Simulation summary

- KLaSn2O6 (#65), on the lattice of KLaTi2O6: PBEsol bulk modulus 279 GPa
- CaAgNiF6 (#163): PBE+U largest spin moment on one atom 1.840 μB